Computed values

crystal	space group	system	method	remark	result
bare (0001) face of cobalt	-	reaction [C5H7O2]* + MoO2Cl2 → Cl* + [C5H7O2]MoO2Cl* at a full inhibitor layer of acetylacetone (enol) (bound by Hacac → C5H7O2* + ½ H2; 2.7 per nm²), 1.47 nm² surface unit cell, gas-phase pressure of 10 Pa	transition-state theory on r²SCAN+rVV10	not checked against measurements; a structure isn't fully relaxed; from a constrained structure, not a true saddle; the adsorbed precursor is ionized, so this holds only at about one per cell; with estimated vibrations	log10 of the prefactor of the reaction from the adsorbed state in s⁻¹ (400 °C) 12.4; log10 of the rate constant of the reaction from the adsorbed state in s⁻¹ (400 °C) 6.8
layered Ruddlesden-Popper perovskite Ca4Zr3O10	-	fully relaxed, space group P21/c, axes of the ideal Ruddlesden-Popper cell with a ≤ b	PBEsol on r²SCAN+rVV10 geometries	this method missed its lab check; the Ruddlesden-Popper cell can't hold tilts that may lower it	optical permittivity along a 4.46; optical permittivity along b 4.46; optical permittivity along c 4.38
bare Ru(0001)	-	reaction Si(nPr)(OMe)3 → Si(nPr)(OMe)2* + OMe* (Si(nPr)(OMe)3 = trimethoxy(propyl)silane), 1.01 nm² cell	r²SCAN+rVV10	-	Si-O distance at the transition state (a bond that the reaction breaks) 2.17 Å; lower bound on the transition state's imaginary frequency 88 cm-1
tungsten–gold neutral-atom pair in isolation	-	ΔE = E_pair − ΣE_atom, lowest electronic state identified	scalar-relativistic Hartree-Fock	not checked against measurements; lacks spin-orbit coupling, which matters here	interaction energy (1.8 Å apart) 10.06 eV; interaction energy (2 Å apart) 3.885 eV; interaction energy (2.2 Å apart) 1.058 eV; interaction energy (2.4 Å apart) -0.160 eV
reaction HCl* → Cl* + H* on Si-terminated CoSi2(111) precovered with 2.0 Co(Cp) per nm²	-	slab area 1.49 × 10⁻¹⁴ cm² per cell	harmonic transition-state theory on RPBE//rev-vdW-DF2	the barrier may be too low, as DFT didn't follow the whole path; any barrier to entering the layer is left out	log10 of the reaction probability per collision from the gas (300 °C, if the layer doesn't block it) -1.2
AlClI2(ads) → AlI2(ads) + Cl(ads) on RhAl(110) with mixed Al/Rh termination	-	-	optB88-vdW//rev-vdW-DF2	the same calculation in rev-vdW-DF2 missed its lab check; the saddle has no imaginary mode on a rigid slab	energy of the transition state relative to the gas-phase reactant -2.39 eV
a-Al2O3/a-Si3N4 stack	-	mean line of the regular Si atoms inside the amorphous Si3N4 in a stack	r²SCAN ΔSCF on HSE06 geometries	one small model of the interface	core-level Si 2p binding energy (from the valence band maximum of amorphous Si3N4, calibrated to one measured line) 100.96 eV
gas-phase reaction Zr(NMe2)3(NiPr2) → ZrH(NMe2)3 + iPrN=CMe2	-	-	r²SCAN-D4//PBE0-D3(BJ)	not checked against measurements	reaction enthalpy at 298 K 166.0 kJ/mol
gas-phase reaction NbCl4(OSiMe3) → NbCl4 + OSiMe3	-	-	a collision-limit estimate on PBE0-D3(BJ)	not checked against measurements	log10 of an upper bound on the high-pressure rate constant in s⁻¹ (200 °C) -22.6; log10 of an upper bound on the high-pressure rate constant in s⁻¹ (300 °C) -15.2; log10 of an upper bound on the high-pressure rate constant in s⁻¹ (400 °C) -10.0
hydroxylated (-111) face of monoclinic-phase HfO2 bearing 2.3 terminal and 2.3 bridging OH groups per square nanometer	-	surface O atom (bonded to 3 Hf, and to Zr of the adsorbate; 1.3 Å below the adsorbate-free surface's top heavy atom) beside the adsorbed product of the step O-H* + Zr(NMe2)4 → O-Zr(NMe2)3* + HNMe2, adsorption density 0.76 nm⁻²	PBEsol ΔSCF on r²SCAN+rVV10 geometries	its lab check passed, but had no case like this; the product may have lower forms	core-level O 1s binding energy (from the vacuum level of the adsorbate-free surface, calibrated to one measured line) 535.21 eV; core-level O 1s binding-energy shift (relative to the substrate's own line) -0.14 eV
ferroelectric t-BaTiO3(001) (P4mm) between (001)-oriented gold plates with no voltage across them	-	17 cation planes thick, ending in BaO, fcc Au strained to fit the film, abrupt single-domain model, planes counted from the interface that the polarization points away from	r²SCAN+rVV10	not checked against measurements	density of states at the Fermi level in cation plane 7 1.5e-06 per eV per cation; density of states at the Fermi level in cation plane 8 1.2e-05 per eV per cation; density of states at the Fermi level in cation plane 9 1.1e-07 per eV per cation; density of states at the Fermi level in cation plane 10 3e-06 per eV per cation; density of states at the Fermi level in cation plane 11 7e-08 per eV per cation; density of states at the Fermi level in cation plane 12 2e-05 per eV per cation
boron nitride	F-43m	Na_B, charge state -2, free-carrier scattering neglected, defect concentration 1 × 10²⁰ cm⁻³	r²SCAN + T-matrix and Boltzmann transport	this method missed its lab check on dopants that give free carriers; the defect's scattering is probably a little low	reduction of the lattice thermal conductivity at 300 K 58 %; added thermal resistivity at 300 K 1.7 m K/kW